DFT results

Calculations on K substituting for Rb in RbHS (R3m, no. 160) (1 of 12 replaced) with DFT-r2SCAN yield an energy of substitution of 0.02 eV.
With TM, we obtain for Sb substituting for S in beta-GaS (P63/mmc) (1 in 16) (remark: doubtful: it includes the strain energy of another functional's geometry) an energy of substitution of 2.74 eV.
Calculations on Pd substituting for Pt (next to 12 Pt) in Pt7Mg (Fm-3m, no. 225) (1 of 28 replaced) with DFT (LDA) (remark: doubtful: it includes the strain energy of another functional's geometry) yield an energy of substitution of 0.05 eV.
Calculations on Sc substituting for Cd in stannite Cu2CdGeSe4 (I-42m) (1 in 5) with r2SCAN+D3(BJ) yield an energy of substitution of -1.58 eV.
With SevenNet-l3i5 (machine-learned potential), we obtain for Ga substituting for Ge in Hf3Ti2Ge3 (P63/mcm) (1 in 12) an energy of substitution of 0.59 eV.
With optB88-vdW, we obtain for Ga substituting for Sb in ScNi2Sb (Fm-3m) (1 in 8) an energy of substitution of -0.49 eV.
With PET-OMat-S (machine-learned potential), we obtain for P substituting for Ge (site 2 of 6) in PbSi5Ge6 (P3m1, no. 156) (1 of 18 replaced) an energy of substitution of -0.33 eV.
Calculations on Nb substituting for W in TaWGeSi3 (P4mm) (1 in 4) with PET-OMat-S (machine-learned potential) yield an energy of substitution of -0.58 eV.
With r2SCAN+D3(BJ)+SOC, we obtain for Se substituting for As (site 2 of 2) in Ga4In4As3Sb5 (P1, no. 1) (1 of 6 replaced) (remark: doubtful) an energy of substitution of -0.08 eV.
Calculations on Ag substituting for Pd in PdK2F3Cl (Amm2, no. 38) (1 of 4 replaced) with PET-OMat-S+D3(BJ) (machine-learned potential) yield an energy of substitution of 0.51 eV.
Calculations on O substituting for Cl (site 1 of 2) in AuCs4HCl2 (P2/m, no. 10) (1 of 8 replaced) with DFT-PBEsol yield an energy of substitution of 3.00 eV.
Calculations on Re substituting for vanadium in L12 Co3V (1 of 8 replaced) with DFT-PBEsol yield an energy of substitution of 0.72 eV.